Simulation summary

[r2SCAN+rVV10] La6CN2 (space group C2/m): site moments (C) = -0.05 μB
[r2SCAN meta-GGA] Cr4MnZnS8 (space group F-43m, #216): site moments (Mn) = -4.07 μB, site moments (Cr) = 2.72 μB
[r2SCAN meta-GGA] PdCuNaF6 (space group P4_2nm, #102): site moments (Cu) = 0.85 μB
[r2SCAN meta-GGA] AuScY2C (space group P4/mmm, #123): site moments (Sc) = 0.03 μB
[r2SCAN+U] V2CoCuO7 (space group P1, #1): site moments (Cu) = -0.65 μB, site moments (Co) = 2.54 μB
[r2SCAN+rVV10] NbNaRbCl6 (space group P-31c, #163): site moments (Nb) = 0.64 μB
[r2SCAN meta-GGA] Al3Fe2La (space group P6/mmm, #191): site moments (La) = 0.06 μB, site moments (Fe) = 2.70 μB, site moments (Al) = -0.04 μB
[r2SCAN+U] Na3Cr2MoO6 (space group C2/m): site moments (Cr) = 2.45 μB, site moments (Mo) = -1.71 μB
[r2SCAN meta-GGA] FeZr4Si (space group P4/mcc, #124): site moments (Zr) = -0.19 μB, site moments (Fe) = 2.32 μB
[r2SCAN meta-GGA] Fe4TaHf (space group F-43m, #216): site moments (Hf) = -0.43 μB, site moments (Ta) = -0.68 μB, site moments (Fe) = 2.39 μB
[r2SCAN meta-GGA] CuRhNi2N (space group P4/mmm, #123): site moments (Ni) = 0.13 μB, site moments (Rh) = 0.05 μB, site moments (N) = 0.04 μB
[r2SCAN meta-GGA] Ga3RhNi2Ti3 (space group P-62m, #189): site moments (Ti) = 0.27 μB, site moments (Ni) = 0.22 μB, site moments (Rh) = 0.04 μB
[r2SCAN meta-GGA] Ti2MnFe (space group P4/mmm): site moments (Ti) = -0.87 μB, site moments (Mn) = 2.57 μB, site moments (Fe) = 1.62 μB
[r2SCAN+rVV10] K2Pa2PuSe6 (space group C2/m): site moments (Pa) = 1.12 μB, site moments (Pu) = 5.13 μB
[r2SCAN+U] NpCoBa2O6 (space group Fm-3m, #225): site moments (Co) = 2.56 μB, site moments (Np) = 1.20 μB, site moments (O) = -0.03 μB
[r2SCAN meta-GGA] Sn3Rh2CoMg3 (space group P-62m, #189): site moments (Co) = 0.91 μB
[r2SCAN+U] LaCrP2O8 (space group P-3, #147): site moments (Cr) = 2.43 μB
[r2SCAN meta-GGA] Y5AgSn3 (space group P63/mcm): site moments (Sn) = -0.06 μB
[r2SCAN meta-GGA] SrIrO3 (space group C2/c): site moments (Ir) = 0.47 μB
[r2SCAN+rVV10] PuCeKS4 (space group Imma, #74): site moments (Ce) = 0.64 μB, site moments (Pu) = 4.33 μB
[r2SCAN meta-GGA] Ti2FeCu (space group P4/mmm): site moments (Ti) = 0.66 μB, site moments (Fe) = -1.79 μB, site moments (Cu) = 0.09 μB
[r2SCAN meta-GGA] Pt8Pd2Rh (space group C2/m, #12): site moments (Rh) = 1.08 μB, site moments (Pd) = 0.31 μB
[r2SCAN+U+rVV10] CrAg2Rb3Cl9 (space group P-3m1, #164): site moments (Ag) = 0.19 μB, site moments (Cr) = 2.82 μB
[r2SCAN meta-GGA] Sc6IrGe2 (space group P-62m): site moments (Ge) = -0.04 μB
[r2SCAN+rVV10] C28H26Mn2N4O10 (space group P-1, #2): site moments (Mn) = 4.06 μB
[r2SCAN meta-GGA] FeMnZr2 (space group P4/mmm, #123): site moments (Zr) = -0.61 μB, site moments (Mn) = 3.40 μB, site moments (Fe) = 2.32 μB
[r2SCAN meta-GGA] CaSr2Si2 (space group P4/mbm, #127): site moments (Sr) = 0.04 μB, site moments (Ca) = 0.03 μB, site moments (Si) = -0.04 μB
[r2SCAN meta-GGA] PuYO2Te (space group I4mm, #107): site moments (Pu) = 4.29 μB, site moments (Te) = -0.03 μB
[r2SCAN meta-GGA] PtFrTeO6 (space group P312, #149): site moments (Pt) = 0.30 μB
[r2SCAN+U] KNpO11N3 (space group C2/c, #15): site moments (Np) = 0.79 μB
[r2SCAN meta-GGA] FePd6Al (space group Cmmm): site moments (Fe) = 3.54 μB
[r2SCAN meta-GGA] NiAm6Si2S14 (space group P3): site moments (Ni) = -1.38 μB